Simulation summary

With MACE-MPA-0 (machine-learned potential), we obtain for a neutral Na antisite on the Pd site in Pd₆LuNaO₈ [Pm3̄] (32-atom supercell, referenced to the pure elements) a formation enthalpy of -1.34 eV. Calculations on a neutral Pt-on-Y antisite in Y2PtN2 [I4/mmm] (25-atom cell, from the pure elements) with GGA-PBEsol yield a formation enthalpy of 6.39 eV. With GGA-PBEsol, we obtain for a neutral Ti vacancy (11-fold site) in Ti6CoS2 [P31m] (27-atom cell, from the pure elements) a formation enthalpy of 2.10 eV. With DFT-LDA, we obtain for a neutral Hf vacancy (site 4 of 4) in Hf4NbC2N3 [Cm] (30-atom cell, from the pure elements) (remark: doubtful: it includes the strain energy of another functional's geometry) a formation enthalpy of 4.89 eV. With DFT-LDA, we obtain for a neutral Pd-site vacancy in GaPdRhMg [F4̄3m] (32-atom supercell, referenced to the pure elements) (remark: doubtful: it includes the strain energy of another functional's geometry) a formation enthalpy of 1.58 eV. Calculations on a neutral Nb-site vacancy (site 1 of 2) in TiNb₂HfO₈ [Pmm2] (24-atom supercell, referenced to the pure elements) with GGA-PBEsol yield a formation enthalpy of 4.54 eV. With r²SCAN, we obtain for a neutral Pt antisite on the Ge site in Pt₃Ti₃Ge₂Si [Imm2] (36-atom supercell, referenced to the pure elements) a formation enthalpy of 2.28 eV. With HSE, we obtain for a neutral interstitial H atom in Ga₃BNAs₃ [P1] (32-atom supercell, referenced to the pure elements) (remark: doubtful: it includes the strain energy of another functional's geometry) a formation enthalpy of -0.07 eV. Calculations on a neutral Ni antisite on the Au site in Sn₆CuAu₂Ni₃ [P3̄1m] (36-atom supercell, referenced to the pure elements) with BEEF-vdW (remark: doubtful: it includes the strain energy of another functional's geometry) yield a formation enthalpy of -0.47 eV. With r²SCAN, we obtain for a neutral Nb antisite on the Zr site in NbZrB₂ [Amm2] (28-atom supercell, referenced to the pure elements) a formation enthalpy of -0.15 eV. With PET-MAD-S 1.6 (machine-learned potential), we obtain for a neutral Al-site vacancy (5-fold site) in Al₁₁Sr₃ [Immm] (in the aluminum-rich limit, using a cell of 42 atoms) a formation enthalpy of 0.91 eV. Calculations on a neutral In antisite on the Ga site (site 4 of 4) in Ga₄In₃P₃As₄ [R3m] (42-atom supercell, referenced to the pure elements) with r²SCAN yield a formation enthalpy of 0.20 eV. Calculations on a neutral Zr vacancy in ZrTiAu6 [C2/m] (32-atom cell, from the pure elements) with PET-OMAD-S (machine-learned potential) yield a formation enthalpy of 2.78 eV. Calculations on a neutral N-site vacancy in Mg₂Ca₆N [Fm3̄m] (36-atom supercell, referenced to the pure elements) with GGA-PBEsol yield a formation enthalpy of 2.91 eV. With HSE, we obtain for a neutral native Ti interstitial in TiZrGe₄O₁₂ [C2] (36-atom supercell, referenced to the pure elements) a formation enthalpy of -2.30 eV. Calculations on a neutral La vacancy (12-fold site) in La3Pt4Ge4 [Immm] (33-atom cell, from the pure elements) with PET-OMat-S (machine-learned potential) yield a formation enthalpy of 3.91 eV. Calculations on a neutral Li interstitial in SrPdPO5 [C2/c] (32-atom cell, from the pure elements) with SCAN (remark: doubtful: it includes the strain energy of another functional's geometry) yield a formation enthalpy of -3.11 eV. With GGA-PBEsol, we obtain for a neutral O-site vacancy (site 1 of 3) in Bi₃ScO₆ [P2₁/c] (40-atom supercell, referenced to the pure elements) a formation enthalpy of 3.68 eV. Calculations on a neutral Ag-site vacancy (7-fold site) in Ag₂H₂OFI [P2₁] (28-atom supercell, referenced to the pure elements) with vdW-DF yield a formation enthalpy of 1.23 eV. Calculations on a neutral Ir-site vacancy (next to 8 Al, 5 Ir and 1 Pt) in Al₄PtIr₃ [P4/mmm] (32-atom supercell, referenced to the pure elements) with MACE-MPA-0 (machine-learned potential) yield a formation enthalpy of 1.53 eV. Calculations on a neutral Si antisite on the Ga site (4-fold site) in Ga₅Ba₅Si [P6̄m2] (33-atom supercell, referenced to the pure elements) with HSE (remark: doubtful: it includes the strain energy of another functional's geometry) yield a formation enthalpy of 0.23 eV. With r²SCAN, we obtain for a neutral Ga vacancy (site 2 of 2) in InGaP2 [Cm] (32-atom cell, from the pure elements) a formation enthalpy of 4.86 eV. Calculations on a neutral C-site vacancy (site 2 of 2) in VNb₂Ta₃C₆ [C2/m] (36-atom supercell, referenced to the pure elements) with HSE (remark: doubtful: it includes the strain energy of another functional's geometry) yield a formation enthalpy of 0.14 eV. With r²SCAN+SOC, we obtain for a neutral Sc-on-Zr antisite in ScZrPd4Ga2 [P-6m2] (32-atom cell, from the pure elements) (remark: doubtful: it includes the strain energy of another functional's geometry) a formation enthalpy of -0.35 eV. Calculations on a neutral C interstitial in Y3Co2Al9 [Immm] (28-atom cell, from the pure elements) with DFT-LDA (remark: doubtful: it includes the strain energy of another functional's geometry) yield a formation enthalpy of -0.15 eV. Calculations on a neutral Mg-site vacancy in ZnCuPtY₃Mg₃ [P3] (27-atom supercell, referenced to the pure elements) with PET-OMat-S (machine-learned potential) yield a formation enthalpy of 1.40 eV. Calculations on a neutral Pd vacancy (next to 2 Ir and 10 Pd) in IrPd7 [Fm-3m] (32-atom cell, Ir-rich) with GGA-PBEsol yield a formation enthalpy of 1.61 eV. With r²SCAN, we obtain for a neutral Mo-site vacancy (site 3 of 3) in Mo₅W₅V₂ [C2/m] (36-atom supercell, referenced to the pure elements) a formation enthalpy of 4.03 eV. Calculations on a neutral vanadium-site vacancy in Ga₃Zn₃V [R3̄m] (28-atom supercell, referenced to the pure elements) with r²SCAN yield a formation enthalpy of 2.41 eV. Calculations on a neutral Fe-site vacancy in tetragonal Heusler SnRh₂Fe (32-atom supercell, referenced to the pure elements) with MACE-MPA-0 (machine-learned potential) yield a formation enthalpy of 0.43 eV. With GGA-PBEsol, we obtain for a neutral La antisite on the Cu site (4-fold site) in Al₄Cu₃PdLa₂ [P4̄m2] (40-atom supercell, referenced to the pure elements) a formation enthalpy of 1.23 eV. Calculations on a neutral Pd-site vacancy (4-fold site) in Pd₂RbF₅ [Imma] (32-atom supercell, referenced to the pure elements) with r²SCAN (remark: doubtful) yield a formation enthalpy of -0.29 eV.